DFT results

* Ta₈Al in C2/m, no. 12: GGA-PBEsol DOS near E_F (about ±0.4 eV) 0.977 states/eV per atom
* pyrochlore La₂Ir₂O₇: HISS DOS near E_F (about ±0.4 eV) 0.213 states/eV per atom
* Hf₅Sn₃ in P6₃/mcm, no. 193, neutral B at an interstitial site, simulation box of 32 atoms: HSEsol DOS near E_F (about ±0.4 eV) 0.418 states/eV per atom
* Ti₂ZnSb₃ in P4̄m2, no. 115, neutral missing Ti atom, simulation box of 24 atoms: DFT-LDA DOS near E_F (about ±0.4 eV) 0.693 states/eV per atom
* NbPdCu4 in F-43m: HSEsol DOS near E_F (about ±0.4 eV) 0.400 states/eV per atom
* Ti3VAl2C2 in P-3m1, B substituting for C (site 2 of 3), 8.33% B: HSEsol DOS near E_F (about ±0.4 eV) 0.304 states/eV per atom
* WSi₇C₈ in Pm, no. 6, Ge substituting for C (site 2 of 8), sublattice concentration 1/16: HSE DOS near E_F (about ±0.4 eV) 0.091 states/eV per atom
* MgY₂ScC in P4/mmm, no. 123, neutral Mg-on-Sc antisite defect, simulation box of 40 atoms: HSE DOS near E_F (about ±0.4 eV) 0.660 states/eV per atom